MgBeSe2 (space group Pna21) was studied in an independent-particle absorption spectrum (r2SCAN, shifted to HSE06's gap), where its Abbe number equals 20.4, its long-wave birefringence by independent particles equals 0.021, its spread of the onset of absorption between polarisations equals 0.06 eV, its long-wave refractive index by independent particles equals 2.23, its electronic permittivity by independent particles equals 4.99 and its computed height of the onset of absorption above the band gap equals 0.07 eV.